{"formula": "amorphous InGaZnO4 of low density (5.53 g/cm³)", "case": "O atom (bonded to 1 In, 1 Ga and 1 Zn; 3.56 Å from the defect) at interstitial H (charge +1; as a hydroxyl; nearest metals Zn at 2.5 Å, Ga at 2.5 Å, Zn at 2.5 Å, Ga at 2.7 Å and Zn at 3.0 Å)", "xc": "r²SCAN", "remark": "not checked against measurements; a learned potential made the glass; without the cell's charged background, about 0.2 eV higher per unit of positive charge; with the core hole its sign may differ", "initial-state O 1s binding-energy shift (relative to its element's mean in the defect-free film) [eV]": -0.09, "initial-state O 1s binding-energy shift (relative to the same atom without the defect) [eV]": 0.06}